DFT results

| formula | space group | case | method | remark | result |
|---|---|---|---|---|---|
| NaSr4B3N6 | Im-3m | neutral B self-interstitial, supercell size: 28 atoms | hybrid DFT (HSE06) | - | theoretical HOMO-LUMO gap 1.416 eV; net spin magnetic moment per cell 1 μ_B; largest local spin magnetic moment μ_spin 0.086 μ_B |
| Mg2Ag2Ga2Se5I | Cm | mid pair | hybrid DFT (HSE06) | - | theoretical HOMO-LUMO gap 0.000 eV |
| In5GaN6 | P2 | Zn substituting for In (site 2 of 3), sublattice concentration 1/10 | DFT-PBEsol | doubtful: it relaxed to a cell whose proportions differ from the given one's by over 8% | theoretical HOMO-LUMO gap 0.000 eV |
| Cs2AuH5 | I4mm | - | r²SCANh | - | theoretical HOMO-LUMO gap 2.195 eV |
| W3MoSe4Te4 | P-6m2 | Ta substituting for Mo, sublattice concentration 1/4 | hybrid DFT (HSE06) | - | theoretical HOMO-LUMO gap 0.000 eV |
| Zn2Sn2PSb3 | C2 | In substituting for Zn, sublattice concentration 1/8 | SOGGA | - | theoretical HOMO-LUMO gap 0.000 eV |
| In3GaPAs3 | P1 | neutral In-on-P antisite defect, supercell size: 32 atoms | DFT (LDA) | - | theoretical HOMO-LUMO gap 0.000 eV |
| Ga4NAs3 | Pm | P substituting for N, sublattice concentration 1/4 | BEEF-vdW | - | theoretical HOMO-LUMO gap 0.000 eV |
| SrMoN3 | P1 | Ge substituting for N (site 4 of 6), 1 in 18 | DFT-PBEsol | - | theoretical HOMO-LUMO gap 0.056 eV |
| Ga5Al3As2Sb6 | Pm | neutral Sb vacancy defect (site 4 of 6), supercell size: 32 atoms | DFT (LDA) | - | theoretical HOMO-LUMO gap 0.000 eV |
| tetragonal WO3 | P4/ncc | Mg substituting for W, 1 in 8 | DD-RSH-CAM | - | theoretical HOMO-LUMO gap 0.975 eV; largest local spin magnetic moment μ_spin 1.523 μ_B |
| Ag2CuAsO4 | P1 | H substituting for O (site 3 of 4), sublattice concentration 1/16 | hybrid DFT (HSE06) | - | theoretical HOMO-LUMO gap 1.548 eV; net spin magnetic moment per cell 1 μ_B; largest local spin magnetic moment μ_spin 0.748 μ_B |